Simulation summary

the gas-phase reaction CH3Br → CH3 + Br by ωB97M-V//PBE0-D3(BJ) -> bond dissociation enthalpy at 298 K 285.4 kJ/mol, Gibbs energy of reaction at 298 K and 1 bar 248 kJ/mol, Gibbs energy of reaction at 500 K and 1 bar 222 kJ/mol, Gibbs energy of reaction at 700 K and 1 bar 196 kJ/mol